Calculated properties

- CaNi4Sb2 [P42/mnm], (001) surface, 9.8 Å film: PET-OMat-S (machine-learned potential) surface energy per unit area 1.19 J/m2
- ordered In0.25Al0.75P0.5As0.5 [Cm], (010) facet, 8.0 Å thick film: PET-MAD-S 1.6 (machine-learned potential) surface energy per unit area 0.82 J/m2
- Zr4Cu3 [I4/mmm], (101) surface, 12.7 Å film: vdW-DF3-opt1 (remark: doubtful: it includes the strain energy of another functional's geometry) surface energy per unit area 2.19 J/m2
- ordered Hf0.5Zr0.5As0.5P0.5 [P-6m2], (11-20) facet, 9.2 Å thick film: r2SCAN surface energy per unit area 1.76 J/m2
- RhPtPd2Ga2 [Pmc21], (110) surface, 7.2 Å film: r²SCAN+SOC (remark: doubtful: it includes the strain energy of another functional's geometry) surface energy per unit area 1.83 J/m2
- Ag3Sc2 [I4/mmm], (110) facet, 7.4 Å thick film: r2SCAN surface energy per unit area 1.22 J/m2
- HgGa4As4S [R3m], (11-20) surface, 4.0 Å film: MACE-MPA-0 (machine-learned potential) (remark: doubtful: the cells may differ in a second way, such as a distortion that only some of them made, so their differences needn't come from the stated change) surface energy per unit area 0.39 J/m2
- SrPdAl3 [I4mm], (100) surface, 6.5 Å film: HSEsol (remark: doubtful: it includes the strain energy of another functional's geometry) surface energy per unit area 1.11 J/m2